{"formula": "gaseous PbBr3", "case": "name: lead tribromide", "xc": "ωB97X-D3(BJ)", "Hirshfeld charge on the Pb atom [e]": 0.47, "Hirshfeld charge on each Br atom [e]": -0.16, "Hirshfeld spin population on the Pb atom": 0.34, "Hirshfeld spin population on each Br atom": 0.22}
{"formula": "gaseous PbO2", "case": "name: lead dioxide", "xc": "ωB97X-D3(BJ)", "Hirshfeld charge on the Pb atom [e]": 0.89, "Hirshfeld charge on each O atom [e]": -0.44}
{"formula": "gaseous PbBr⁺", "case": "singlet, cation of: lead monobromide", "xc": "ωB97X-D3(BJ)", "Hirshfeld charge on the Pb atom [e]": 1.02, "Hirshfeld charge on the Br atom [e]": -0.02}